First-principles data

1. calcium orthostannate in Cmce, No. 64: DFT-HSE06 calculated Eg 4.77 eV; vs measured: Ca2SnO4 (Pbam): band gap 5.05 eV
2. Y2CuSi in P21/m, No. 11: DFT-r2SCAN principal EFG component Vzz at the Cu site 8.55 ×10²¹ V/m², asymmetry parameter of the electric field gradient at Cu 0.08, magnitude of CQ(Cu) 45.5 MHz, highest ν_NQR(Cu) 22.8 MHz, principal EFG component Vzz at the Si site -0.25 ×10²¹ V/m², asymmetry parameter of the electric field gradient at Si 0.67
3. γ-CuTi-type ZrAg: DFT-r2SCAN N(EF) 0.32 per eV per atom
4. Rb2KAs2Cl9 in P321, No. 150: r²SCAN+rVV10 shear modulus 9.6 GPa, Young modulus 24.6 GPa, Poisson's coefficient ν 0.28, D_calc 2.94 g/cm3, K 18.1 GPa, universal anisotropy 0.30
5. trimanganese carbide in Cmcm, No. 63: DFT-r2SCAN volume per atom 10.6 Å3/atom
6. MnScSe3 in C2/m, No. 12: DFT-r2SCAN volume per atom 23.1 Å3/atom
7. Cr5Ni5Rh2 in C2/m, No. 12: DFT-r2SCAN number of 3d electrons per chromium atom in filled states 5.0, band center ε_3d − EF of occupied Cr states -2.12 eV, number of 3d electrons per nickel atom in filled states 8.8, band center ε_3d − EF of occupied Ni states -2.07 eV, number of 4d electrons per rhodium atom in filled states 8.3, band center ε_4d − EF of occupied Rh states -3.04 eV
8. BaCeAgS3 in Cmcm, No. 63: r²SCAN+rVV10 electron band mass 1.00 m_0
9. Sr3CrTi2O9 in C2/m, No. 12: r²SCAN+U linear pressure coefficient of Eg -2.7 meV/GPa, calculated volume deformation potential of the band gap aV 0.50 eV, calculated rate of change of the minimum vertical gap with the natural logarithm of volume 0.50 eV, logarithmic volume derivative of the magnetic moment 0.54, K 188 GPa
10. NdPdGa in Pnma: DFT-r2SCAN N(EF) 0.57 per eV per atom
11. Zr2PdAu in P4/mmm: DFT-r2SCAN free-carrier plasma frequency 6.51 eV, Fermi-surface rms average of vF 5.72 ×10⁵ m/s, λ × ρ0 6.92 ×10⁻¹⁶ Ω m², minimum plasma frequency 6.35 eV, plasma frequency along the direction where it is highest 6.59 eV, resistivity × MFP along the best axis 6.66 ×10⁻¹⁶ Ω m²
12. KAgB2Cl8 in R-3: DFT-r2SCAN principal EFG component Vzz at the K site -0.042 ×10²¹ V/m², asymmetry parameter of the electric field gradient at K 0.00, magnitude of CQ(K) 0.062 MHz, highest ν_NQR(K) 0.031 MHz, principal EFG component Vzz at the Ag site -1.28 ×10²¹ V/m², asymmetry parameter of the electric field gradient at Ag 0.00
13. Y4SbTeSe2 in P2/m, No. 10: r²SCAN+rVV10 B0 75 GPa
14. Mn3Cr2Ge3O12 garnet: r²SCAN+U K/μ 2.22, longitudinal sound velocity 6.84 km s⁻¹, transverse speed of sound 3.63 km s⁻¹, Debye-averaged speed of sound 4.05 km s⁻¹, ΘD 544 K, minimum lattice thermal conductivity κ_min 1.6 W/m·K
15. Ti2AuIn in Pmmn: DFT-r2SCAN principal EFG component Vzz at the Ti site -1.44 ×10²¹ V/m², asymmetry parameter of the electric field gradient at Ti 0.12, magnitude of CQ(Ti) 8.62 MHz, highest ν_NQR(Ti) 1.85 MHz, principal EFG component Vzz at the In site 9.71 ×10²¹ V/m², asymmetry parameter of the electric field gradient at In 0.51
16. Cs2MgCdBi2 in P-4m2: r²SCAN+rVV10 average partial charge on cesium by Bader partitioning 0.67 e, average partial charge on magnesium by Bader partitioning 1.50 e, average partial charge on cadmium by Bader partitioning 0.16 e, average partial charge on bismuth by Bader partitioning -1.49 e